DFT results

1. amorphous In-Ga-Zn oxide (In:Ga:Zn = 1:3:2), O atom (neighbours Ga at 1.85 Å (which has 4 O), Ga at 1.87 Å (4 O), Zn at 2.14 Å (3 O), Zn at 2.31 Å (4 O); 2.53 Å from the defect) at an O vacancy (charge 0; the missing O was bonded to 1 Ga and 3 Zn; nearest metals Zn at 1.4 Å, Ga at 1.6 Å, Zn at 2.0 Å, Zn at 2.0 Å and Ga at 3.1 Å), 1 eV broadening, energy scale calibrated to ZnO's measured peak: r2SCAN with half a core hole (remark: such values missed their lab check; a learned potential made the glass) photon energy at which the O K-edge absorption cross section first reaches 0.25 Mb 532.80 eV, O K-edge XAS centroid (528–548 eV) 538.78 eV, position of the 1st of 2 absorption peaks at the O K edge 535.8 eV, energy position of oxygen K-edge XANES peak 2 of 2 546.6 eV
2. conversion of cyclo[CH2CH2CH2CHCH]* to cyclo[CH2CH2CHCHCH]* + H* over Si-terminated t-MoSi2(112) (t = tetragonal): harmonic transition-state theory on optB88-vdW//rev-vdW-DF2 (remark: the same calculation in rev-vdW-DF2 missed its lab check on barriers; the surface itself rearranges) 300 °C reverse rate constant per site at unit coverages, log10(k/s⁻¹) 5.9
3. a-In–Ga–Zn–O with cation ratio In:Ga:Zn = 2:1:2, O atom (bonded to 1 In, 1 Ga and 2 Zn; 3.92 Å from the defect) at interstitial H (charge -1; as a hydroxyl; nearest metals Zn at 2.6 Å, In at 2.7 Å, In at 2.7 Å, Zn at 2.9 Å and In at 2.9 Å): r²SCAN (remark: such values missed their lab check; a learned potential made the glass; it may ionize in a larger cell; metals trap two of the electrons, and in HSE06 such forms are almost never as stable as charge +1) ¹⁷O quadrupole coupling constant (C_Q) -2.22 MHz, quadrupolar asymmetry parameter ηQ 0.66
4. Ti-doped tetragonal Hf0.5Zr0.5O2 (P42/nmc) with 12.5% of the cation sites substituted, epitaxially strained to the (001) plane of the polar phase at 0% biaxial strain, in its own lowest-energy orientation, single Hf14Zr14Ti4O64 SQS: PBEsol (remark: not checked against measurements; the tetragonal cell is distorted, and is tetragonal only on average) ε∞ (mean) 5.49
5. the gas-phase reaction Hf(nPr)(OMe)3 → Hf(OMe)3 + nPr: ωB97M(2)//PBE0-D3(BJ) (remark: not checked against measurements) ΔH_diss(298 K) of the bond 303.9 kJ mol⁻¹
6. H-terminated Si(100)-(2×1), one H per dimer atom, with 1.7 HF per nm² adsorbed, reaction HF(g) → HF(surface, split or whole), A = 1.18 nm² per surface cell: HSE06//r2SCAN+rVV10 (remark: r2SCAN+rVV10 missed its lab check on metals; a rebuilt layer, which a real surface needn't reach) mean energy change of the reaction on going from zero to this coverage -1.14 eV, avg. reaction energy, initial coverage 0.8 nm⁻², final coverage as stated -1.32 eV
7. platinum (space group Fm-3m, no. 225), freestanding 1.8 nm (110) film, 13-monolayer film, J ∥ [1-10], 300 K: RPBE on rescaled PBEsol geometries (remark: not checked against measurements) ballistic conductance per unit width at E − EF = -0.2 eV 40.2 G₀/nm, ballistic conductance per unit width at E − EF = -0.1 eV 42.8 G₀/nm, ballistic conductance per unit width at E − EF = +0.1 eV 36.3 G₀/nm, ballistic conductance per unit width at E − EF = +0.2 eV 30.6 G₀/nm
8. HBr on OH-terminated 4H-SiC(0001), all top-layer Si dangling bonds capped by OH, molecular adsorbate, areal density 1.02 nm⁻²: rev-vdW-DF2//r2SCAN+rVV10 (remark: not checked against measurements; an idealized termination) adsorption energy (negative if bound) -0.27 eV
9. T-phase (P4mm) KNbO3 (001) layer between two grounded Al (001) contacts, 16 cation planes thick, ending in NbO2 below and KO above, fcc Al strained to fit the film, abrupt single-domain model, polarized away from the top interface, at the interface that the polarization points away from: r2SCAN+rVV10 (remark: not checked against measurements; an electrode reconstructed) height of the first electrode layer above the film's outermost cations 2.60 Å, buckling of the first electrode layer 1.07 Å, Bader charge summed over the near half of the electrode, per interface area 4.22 e/nm², average Bader charge of the film's outermost O atoms -1.51 e, max. height of film O above the film's terminating cation layer 0.32 Å
10. the gas-phase protolysis WOCl4 + HI → WOCl3I + HCl: PW6B95-D3(BJ)//ωB97X-D3(BJ) (remark: the same calculation in ωB97M-V missed its lab check on transition metals' reaction enthalpies) reaction enthalpy ΔHr (298 K) 5.5 kJ mol⁻¹
11. aluminium (space group Fm-3m, no. 225), freestanding 2.66-nm-diameter nanowire oriented along the [110] direction, 99 atoms per period: r²SCAN (remark: not checked against measurements) E − E_bulk per atom at 0 K 0.159 eV atom⁻¹, excess energy per unit nominal surface area at 0 K 1.07 J m⁻²
12. Si3N4 (space group P63/m), β-Si3N4-type structure, in tension along [2-1-10], other stresses relaxed: PBEsol true stress at 15% elongation 45.1 GPa, true stress at 17.5% elongation 50.4 GPa, true stress at 20% elongation 54.1 GPa, true stress at 20.3% elongation 54.4 GPa
13. surface reaction Al(C2H5)2* + RhCl3* ⟶ Al(C2H5)2Cl* + RhCl2* on the Al/Rh-terminated RhAl(110) slab: RPBE//rev-vdW-DF2 (remark: this method puts whole depositions too far uphill) reaction energy with each species adsorbed separately -1.06 eV
14. bare W(110) surface, tris(tert-butoxy)(hydroxy)silane adsorbed, surface cell area 1.13 nm², p = 10 Pa: transition-state theory on r2SCAN+rVV10 (remark: crowded by its periodic images; the adsorbed molecule has a nearly broken bond) log10(θ) at adsorption-desorption equilibrium for the intact molecule, 250 °C, reactions ignored 0.0
15. reaction Ru(CH3NC(CH3)NCH2)(Me-amd)* → Ru(Me-amd)* + CH3NC(CH3)NCH2* on Al-terminated RuAl(100), Me-amd: N,N'-dimethylacetamidinate: optB88-vdW//rev-vdW-DF2 (remark: the same calculation in rev-vdW-DF2 missed its lab check; the barrier may be far too high, as the path may not begin at the reactant's lowest pose) barrier height from the adsorbed reactant to the transition state 1.28 eV
16. gas-phase dissociative ionization e⁻ + Ti(NEtMe)2 → Ti(NEtMe) + NEtMe⁺ (rearranged) + 2 e⁻: B2GP-PLYP-D3(BJ)//ωB97X-D3(BJ) (remark: not checked against measurements; a ground state's spin is unsure) 0 K thermochemical threshold energy 8.82 eV